Calculated properties

| Crystal | System | Method | Remark | Isotropic ⁶⁹Ga hyperfine coupling (mean over 28 sites where that is Ga) [MHz] | Isotropic ⁶⁹Ga hyperfine coupling (lowest of 28 sites where that is Ga) [MHz] | Isotropic ⁶⁹Ga hyperfine coupling (highest of 28 sites where that is Ga) [MHz] | Scatter (1σ) of the isotropic ⁶⁹Ga hyperfine coupling (over 28 sites where that is Ga) [MHz] |
|---|---|---|---|---|---|---|---|
| amorphous Ga-Zn mixed oxide with a molar Ga-to-Zn ratio of 1:1 | metal with the most spin at an O vacancy (charge +1) | HSE06 on r²SCAN geometries | not checked against measurements; a learned potential made the glass; this method's Ga and In couplings were 30 to 70% too small in two measured radicals; the isotropic part lacks core polarization; such forms are almost never the stable ones; some sites may ionize in a larger cell; some sites aren't minima in HSE06 | 2104 | 836 | 4338 | 907 |